| Formula | Space group | System | Method | Remark | Result |
|---|---|---|---|---|---|
| Ir(acac)2/Ir(100) | - | acac: acetylacetonate | optB88-vdW//rev-vdW-DF2 | the same calculation in rev-vdW-DF2 missed its lab check | formation energy relative to Ir(s), CH₄(g), H₂O(g) and H₂(g) 7.98 eV |
| amorphous Ga2O3 | - | O atom (bonded to 3 Ga; 3.48 Å from the defect) at an O vacancy (charge +2; the missing O was bonded to 3 Ga; nearest metals Ga at 1.9 Å, Ga at 2.4 Å, Ga at 2.7 Å, Ga at 3.0 Å and Ga at 3.2 Å) | r2SCAN meta-GGA | such values missed their lab check; a learned potential made the glass | ¹⁷O NMR quadrupolar coupling parameter C_Q 5.11 MHz; asymmetry parameter of the nuclear quadrupole interaction 0.82 |
| a-TeO₂ | - | reaction Te-O + H2O → Te-OH + H-O of one molecule with one Te-O bond, one representative site, d(Te–O) = 2.02 Å, ∠Te–O–Te = 119°, attacked Te bound to 4 O, leaving O to 2 Te | r2SCAN+rVV10 | a learned potential made the glass; the attacked bond doesn't fully break | zero-point correction to ETS, with the free gas and the empty glass as reference -0.02 eV; ZPE correction to the reaction energy (from the gas-phase molecule and pristine glass) 0.10 eV |
| rutile GeO₂ | P4₂/mnm | complex formed by arsenic incorporated on the germanium sublattice and a germanium vacancy defect, charge -2, spin 1/2, about C1 symmetry, nucleus: Ge with 6 O at 1.87 to 1.92 Å, 1.92 Å from the atom with the most spin | HSE06 hybrid DFT | the isotropic part lacks core polarization | isotropic hyperfine coupling A_iso of the ⁷³Ge nucleus 11.1 MHz; uniaxial part (A∥ − A_iso)/2 of the Ge-73 hyperfine tensor 0.28 MHz |
| a-InZnO (In:Zn = 1:1) | - | Zn atom (bonded to 5 O; to 4 O without the defect; 2.31 Å from the defect) at interstitial H (charge +1; as a hydroxyl; nearest metals Zn at 2.3 Å, Zn at 2.3 Å, Zn at 2.6 Å, In at 2.6 Å and In at 2.8 Å) | HSE06 on r2SCAN geometries | such values missed their lab check; a learned potential made the glass | ⁶⁷Zn quadrupole coupling C_Q (eQV_zz/h) -22.9 MHz |
| β-Si₃N₄ | - | complex formed by carbon incorporated on the silicon sublattice and hafnium incorporated on the silicon sublattice, charge +1, spin 1/2, about C1 symmetry, nucleus: N with 2 Si at 1.70 to 1.71 Å and 1 Hf at 1.99 Å, 2.67 Å from the atom with the most spin | HSE06 hybrid DFT | - | principal component of A(¹⁴N) with the smallest absolute value 3.91 MHz; principal component of A(¹⁴N) with the second-largest magnitude 4.00 MHz; ¹⁴N hyperfine A-tensor eigenvalue with the largest absolute value 23.3 MHz; core-polarization contribution to the ¹⁴N isotropic hyperfine coupling constant -6.25 MHz |
| clean AlN(0001̄)-(2×2) surface with Al adatoms | - | reaction AlCl3(g) → AlCl2* + Cl* (dissociative adsorption; AlCl2 goes to the N rest atom and Cl to the Al adatom) at an adatom and the nearest rest atom (bare Al and bare N), periodic cell with a 1.00 nm² cross section | r2SCAN+rVV10 | charges from the smooth valence density | total Bader charge of the atoms that came from the gas, at the transition state -0.14 e; Bader net charge of the atoms supplied by the gas, with the products adsorbed -0.07 e |
| Os | P6₃/mmc | Re_Os at the (0001) I2 stacking fault | PBEsol on r2SCAN geometries | not checked against measurements | segregation energy at the site closest to the fault plane (negative = bound) 0.044 eV; segregation energy at the lowest-energy site near the fault (negative = bound) -0.011 eV |
| interstitial Au in a-SiN:H with 20 at.% H | - | averaged over the lowest-energy site in each cell | r2SCAN meta-GGA | not checked against measurements; the glass is a bond-switching model; the guest binds to a flaw of the glass in some cells; inside a band | (3+/+) transition level above the valence band -0.11 eV |
| a-GaZnO (Ga:Zn = 5:1) | - | Ga atom (bonded to 4 O; 2.62 Å from the defect) at interstitial H (charge -1; as H on metal; nearest metals Ga at 1.5 Å, Ga at 2.4 Å, Ga at 2.6 Å, Ga at 3.0 Å and Ga at 3.1 Å) | r2SCAN meta-GGA | not checked against measurements; a learned potential made the glass; usually not the lowest form at this charge; without the cell's charged background, about 0.2 eV higher per unit of positive charge; with the core hole its sign may differ | initial-state Ga 1s binding energy relative to the average for gallium in the defect-free film -0.53 eV; initial-state contribution to the Ga 1s binding energy shift, referenced to the same atom with no defect present 0.07 eV |
| a-InZnO (In:Zn = 1:3) | - | O atom (bonded to 2 In and 2 Zn; 3.93 Å from the defect) at interstitial H (charge +1; as a hydroxyl; nearest metals Zn at 2.4 Å, Zn at 2.4 Å, Zn at 2.6 Å, In at 2.6 Å and In at 2.9 Å) | r2SCAN meta-GGA | not checked against measurements; a learned potential made the glass; without the cell's charged background, about 0.2 eV higher per unit of positive charge; with the core hole its sign may differ | initial-state O 1s binding energy relative to the average for oxygen in the defect-free film 0.39 eV; initial-state contribution to the O 1s binding energy shift, referenced to the same atom with no defect present 0.14 eV |
| OH-terminated α-Al₂O₃(0001) with 15.3 bridging OH nm⁻² | - | band of the symmetric Si-C stretch of CH3 bonded to Si (one mode per cell) at the reacting site after the step O-H* + SiMe3Cl → O-SiMe3* + HCl, lateral cell size 1.4 nm² | rev-vdW-DF2 | not checked against measurements; the product may have lower forms; less sure, as it couples to atoms that were held | infrared intensity I⊥ (per cell, field perpendicular to the surface plane) 39 km/mol |
| baddeleyite-type HfO₂ | - | complex formed by scandium incorporated on the hafnium sublattice and tungsten incorporated on the hafnium sublattice, charge +1, atom: Sc with 7 O at 2.04 to 2.30 Å, part of the defect | r2SCAN meta-GGA | - | ground-state Bader charge of Sc 2.12 e |
| Sn-doped orthorhombic Pbcn HfO₂ with 6.25% of cation sites doped | - | coherent with the (001) plane of the polar phase at +2% biaxial strain, in its own most stable orientation, one SQS supercell (Hf₃₀Sn₂O₆₄) | r2SCAN+rVV10 | not checked against measurements | relative energy with respect to the ferroelectric Pca2_1 film 105.3 meV per formula unit |
| α-Sb₂Te₃ | - | iridium incorporated on the antimony sublattice | r2SCAN+rVV10 | - | shortest Ir–Te bond length, q = 0 2.69 angstrom; displacement of Ir from the lattice site in charge state 0 0.29 angstrom |
| amorphous indium gallium zinc oxide with an atomic ratio of In:Ga:Zn = 2:1:1 | - | Ga atom (bonded to 5 O; 3.08 Å from the defect) at an O vacancy holding one H (charge +1; as H on metal; the missing O was bonded to 3 In; nearest metals In at 1.9 Å, In at 2.1 Å, In at 2.3 Å, In at 3.1 Å and Ga at 3.3 Å) | LAK on r2SCAN geometries | such values missed their lab check; a learned potential made the glass | ⁷¹Ga quadrupole coupling C_Q (eQV_zz/h) 15.4 MHz |